First-principles data

Task: estimate the r2SCAN ΔSCF on r2SCAN+rVV10 geometries result for a surface Zn atom (bonded to 3 O, and to O of the adsorbate; 1.3 Å below the adsorbate-free surface's top heavy atom; Zn-O 1.96 to 1.98 Å, Zn-adsorbate O 2.06 Å) beside intact adsorbed acetic acid on hydroxylated (0001) slab of wurtzite ZnO (bridging OH: 5.6 nm⁻²) (adsorbed at an areal density of 0.92/nm²) (remark: the slab has an unscreened polarization field; at best metastable, as a reacted form is lower; a bond of the surface opens).
Answer: relaxation contribution to the Zn 2p3/2 chemical shift with respect to the substrate peak 0.23 eV